Calculated properties

Within mTASK, rhenium at the titanium position (Re_{Ti}) in L12 Rh3Ti (12.5% Re-doped) is found to have a density of states within about 0.4 eV of the Fermi level of 0.628 states/eV per atom.